Computed values

Task: estimate the r2SCAN result for SnGaZr4N2 in #187.
Answer: Sn 5s orbital occupancy per atom 1.4, centre of gravity of the occupied Sn 5s states with respect to the Fermi energy -7.99 eV, Sn 5p orbital occupancy per atom 2.7, centre of gravity of the occupied Sn 5p states with respect to the Fermi energy -3.50 eV, N 2p orbital occupancy per atom 4.0 and centre of gravity of the occupied N 2p states with respect to the Fermi energy -5.45 eV

Task: estimate the HSE06 result for Ag4PbCl6 in Cm.
Answer: calculated min. direct gap 2.79 eV, calculated band gap with SOC 2.53 eV and calculated SOC-corrected minimum direct gap 2.54 eV

Task: estimate the r2SCAN result for ordered Ta0.5Nb0.5Al3 in #123.
Answer: shortest Al–Al bond length 2.71 angstrom, Nb–Al nearest-neighbor distance 2.71 angstrom and Ta–Al nearest-neighbor distance 2.71 angstrom

Q: What does r²SCAN+rVV10 give for PmSI in R-3m (remark: 4f levels left out)?
A: The calculated energy band gap is 2.7 eV.

Task: estimate the r2SCAN result for Rb2Pt(H2O2)(CN)4 in #15.
Answer: slope of Eg versus pressure -662 meV/GPa, calculated band gap volume deformation potential 8.18 eV, calculated hydrostatic deformation potential of the lowest direct gap (dE/d ln V) 8.18 eV and bulk modulus 12.4 GPa

Task: estimate the r2SCAN result for SnGaCuNiLa in #129.
Answer: Cu 3d orbital occupancy per atom 9.7, centre of gravity of the occupied Cu 3d states with respect to the Fermi energy -3.07 eV, Ga 4s orbital occupancy per atom 1.2, centre of gravity of the occupied Ga 4s states with respect to the Fermi energy -6.39 eV, Ga 4p orbital occupancy per atom 2.2 and centre of gravity of the occupied Ga 4p states with respect to the Fermi energy -2.71 eV

Task: estimate the r2SCAN result for Dy2Mo3Si4 in P21/c.
Answer: R(450 nm) 47 %, R(550 nm) 48 %, R(633 nm) 49 % and R(650 nm) 49 %

Task: estimate the r²SCAN+U result for Ba2CrO4 in Pnma.
Answer: Cr–O nearest-neighbor distance 1.75 angstrom and Ba–O nearest-neighbor distance 2.59 angstrom

Q: What does r2SCAN give for Au4Sr2Ge3Sb in #115?
A: The average partial charge on strontium by Bader partitioning is 1.46 e, the average partial charge on gold by Bader partitioning is -0.82 e, the average partial charge on germanium by Bader partitioning is 0.10 e and the average partial charge on antimony by Bader partitioning is 0.08 e.

Q: What does r2SCAN give for Ga9Ca3Ge2 in #71?
A: The ΔHf is -0.3 eV/atom.

Task: estimate the r2SCAN result for Co8V in #139.
Answer: volume dependence of the magnetic moment, ∂ln m/∂ln V 0.70 and bulk modulus 196 GPa

Q: What does r²SCAN+rVV10 give for ZrCeBa2S6 in #14?
A: The Zr–S nearest-neighbor distance is 2.54 angstrom, the Ce–S nearest-neighbor distance is 2.68 angstrom and the Ba–S nearest-neighbor distance is 3.16 angstrom.